1. Y3MgN (space group Cmmm): r2SCAN meta-GGA mean atoms-in-molecules (AIM) charge on Y 1.15 e, mean atoms-in-molecules (AIM) charge on Mg -1.34 e, mean atoms-in-molecules (AIM) charge on N -2.10 e
2. KNH2SeO3 (space group P21/c): r²SCAN+rVV10 mean atoms-in-molecules (AIM) charge on K 0.89 e, mean atoms-in-molecules (AIM) charge on N -1.21 e, mean atoms-in-molecules (AIM) charge on H 0.47 e, mean atoms-in-molecules (AIM) charge on Se 2.80 e, mean atoms-in-molecules (AIM) charge on O -1.14 e
3. La3CoSn3 (space group C2/m): r2SCAN meta-GGA mean atoms-in-molecules (AIM) charge on La 1.32 e, mean atoms-in-molecules (AIM) charge on Co -0.35 e, mean atoms-in-molecules (AIM) charge on Sn -1.20 e
4. YInGe (space group Cmcm): r2SCAN meta-GGA mean atoms-in-molecules (AIM) charge on Y 1.60 e, mean atoms-in-molecules (AIM) charge on In -0.21 e, mean atoms-in-molecules (AIM) charge on Ge -1.39 e
5. rubidium manganese tribromide (space group P6_3cm): r²SCAN+U+rVV10 mean atoms-in-molecules (AIM) charge on Rb 0.88 e, mean atoms-in-molecules (AIM) charge on Mn 1.34 e, mean atoms-in-molecules (AIM) charge on Br -0.74 e
6. Zn(BF4)2 (space group C2/c): r²SCAN+rVV10 mean atoms-in-molecules (AIM) charge on Zn 1.55 e, mean atoms-in-molecules (AIM) charge on B 2.52 e, mean atoms-in-molecules (AIM) charge on F -0.82 e
7. Sr(VO)2(PO4)2 (space group Fdd2): r²SCAN+U mean atoms-in-molecules (AIM) charge on Sr 1.70 e, mean atoms-in-molecules (AIM) charge on V 2.22 e, mean atoms-in-molecules (AIM) charge on P 3.88 e, mean atoms-in-molecules (AIM) charge on O -1.39 e
8. AcIrSbO (space group P4/nmm): r2SCAN meta-GGA mean atoms-in-molecules (AIM) charge on Ac 2.11 e, mean atoms-in-molecules (AIM) charge on Ir -0.75 e, mean atoms-in-molecules (AIM) charge on Sb 0.09 e, mean atoms-in-molecules (AIM) charge on O -1.45 e
9. Pt2AlSn (space group P2_1/m): r2SCAN meta-GGA mean atoms-in-molecules (AIM) charge on Pt -1.49 e, mean atoms-in-molecules (AIM) charge on Al 2.09 e, mean atoms-in-molecules (AIM) charge on Sn 0.89 e
10. YMg2Al2 (space group I4/mmm): r2SCAN meta-GGA mean atoms-in-molecules (AIM) charge on Y 1.57 e, mean atoms-in-molecules (AIM) charge on Mg 1.40 e
11. BaMn2Se3 (space group Cmcm): r²SCAN+rVV10 mean atoms-in-molecules (AIM) charge on Ba 1.45 e, mean atoms-in-molecules (AIM) charge on Mn 1.10 e, mean atoms-in-molecules (AIM) charge on Se -1.22 e
12. NbMnGaC (space group P-3m1): r2SCAN meta-GGA mean atoms-in-molecules (AIM) charge on Nb 1.22 e, mean atoms-in-molecules (AIM) charge on Mn 0.85 e, mean atoms-in-molecules (AIM) charge on Ga -0.47 e, mean atoms-in-molecules (AIM) charge on C -1.60 e